DFT results

Calculations on β-lithium aluminide (space group Fd-3m) with AM05 yield a bulk modulus of 54 GPa.
Calculations on ordered Ta0.75Nb0.25C (space group Pmmm) with DFT-LDA yield a formation energy of -0.72 eV/atom.
Calculations on sodium indate (space group R-3m) (+2% uniaxial strain along [11-20], other dimensions held) with DFT (PBEsol) yield an electron effective mass of 0.26 m_e.
With MACE-MPA-0 (machine-learned potential), we obtain for HfSnTi2O8 (space group P2) (remark: without LO-TO splitting) a highest zone-center phonon of 753 cm-1.